First-principles data

Q: What does RPBE on rescaled r2SCAN geometries give for an unsupported (110) film with a thickness of 1.34 nm, made of Mo (molybdenum) (Im-3m) (6-atomic-layer film with current flowing along [1-1-1] at 300 K) (remark: not checked against measurements)?
A: The conductance per unit width in the ballistic limit (Fermi energy shifted by -0.2 eV) is 22.2 G₀/nm, the conductance per unit width in the ballistic limit (Fermi energy shifted by -0.1 eV) is 22.5 G₀/nm, the conductance per unit width in the ballistic limit (Fermi energy shifted by +0.1 eV) is 25.3 G₀/nm and the conductance per unit width in the ballistic limit (Fermi energy shifted by +0.2 eV) is 27.1 G₀/nm.

Task: estimate the HSE06 result for Si on Ga's site next to a vacancy of O in InGaZnO4 (P2/m) (with its cations ordered, on the O site with 1 Ga + 3 In neighbours at a mean 2.15 Å, net spin 0 μB at charge +3 and 1 μB at charge +2) (remark: one charge is never the lowest (negative U); the pair isn't bound at some charges; such barriers missed their lab check, and real ones can be far lower).
Answer: classical thermal barrier for hole capture from the 1D configuration-coordinate model, starting charge state +2 0.73 eV